cubic technetium manganese arsenide Tc₂MnAs (Fm-3m, #225)
functional: r2SCAN
E_f: -0.18 eV per atom

monoclinic nickel gallium silicide Ni₄GaSi (P2₁/m, #11)
functional: r2SCAN
E_f: -0.44 eV per atom

KMgAlF6 (F-43m)
functional: r2SCAN
E_f: -3.71 eV per atom

monoclinic (C₄N₂Cl₄)(Cl₂) (P2/m, #10)
functional: r2SCAN+D4
E_f: -0.04 eV per atom

cubic zinc manganese iron oxide ZnMnFe₄O₈ (F-43m, #216)
functional: r2SCAN+U
E_f: -1.77 eV per atom

Li2SiSe3 (Cmc21)
functional: r2SCAN+rVV10
E_f: -0.99 eV per atom

orthorhombic Ta₃BN (Cmcm, #63)
functional: r2SCAN+rVV10
E_f: -0.97 eV per atom

triclinic Mn₂(SO₄)₃ (P-1, #2)
functional: r2SCAN
E_f: -1.60 eV per atom
measured: Mn2(SO4)3 (phase not stated): formation enthalpy = -666.9 kcal/mol, or -1.701 eV/atom (298 K)